Simulation summary

We ran PBE on GaAlN2 in R3m and found that its mass density is 4.622 g/cm³, its average distance from each atom to its closest neighbor is 1.918 angstrom, its a-axis lattice constant is 3.164 angstrom, its length of lattice vector c is 15.50 angstrom and its ⟨d⟩ from the Ga site to its 4 NNs is 1.960 angstrom.
We ran r2SCAN on AgNbO3 in R-3 and found that its mass density is 6.124 g/cm³, its average distance from each atom to its closest neighbor is 2.001 angstrom, its a-axis lattice constant is 5.359 angstrom, its length of lattice vector c is 16.27 angstrom and its minimum distance from Ag to any other atom is 2.400 angstrom. In the lab, AgNbO3 (perovskite type) shows a density of 6.782 g/cm³ (X-ray cell volume).
We ran mBJ on calcite-type gallium orthoborate ((10-10)-plane biaxial strain: +1%) and found that its electron effective mass m* is 0.55 m0.
We ran PBE on ScBa2TaO6 in Pmm2 (remark: without LO-TO splitting) and found that its highest Γ-point phonon frequency is 723 cm-1.
We ran GFN1-xTB (tight binding) on SnGe7Si4 in P3m1 and found that its lowest optical phonon frequency at Γ (imaginary shown as negative) is 26.92 cm-1.
When LiCaTl2 in F-43m, cubic is calculated with PET-MAD-S 1.6 (machine-learned potential), the formation enthalpy is -0.3 eV per atom.
When Sr2RuZrO6 in P4/mmm, tetragonal is calculated with PBE, the average volume per atom is 14 Å^3/atom.
When KLaTe2 in R-3m, rhombohedral (uniaxial ε_[1-100] = +3%, ε⊥ = 0) is calculated with PBE, the strain energy per atom is 5.042 meV/atom and the tension-positive uniaxial stress is 1.353 GPa.